Calculated properties

Task: estimate the r2SCAN meta-GGA result for the (110) facet of YSn4 [I4/m].
Answer: surface energy γ 0.52 J/m^2

Q: What does r2SCAN meta-GGA give for the (001) facet of LiTa4Os5 [C2/m]?
A: The surface energy γ is 2.93 J/m^2.